Computed values

Calculations on RhAuAg4 in Pmmm with BLYP yield a net spin moment of 0.07 μB/atom.

Calculations on Cs3RbAu2P2 in Pm with r²SCAN (remark: without LO-TO splitting) yield a highest Γ-point phonon frequency of 295 1/cm.

With GGA-PBEsol, we obtain for SrAlO3 in Pm-3m (applied [110]–[001] shear of +3%) an electronic DOS in a window of about ±0.2 eV centered on the Fermi energy of 0.747 states/eV per atom, an E(ε) − E(0) of 1.956 meV per atom and a tangential stress of 2.057 GPa.

With HSE, we obtain for AlSn3Cu2 in Fmm2 a mean atomic volume of 19.5 A^3/atom.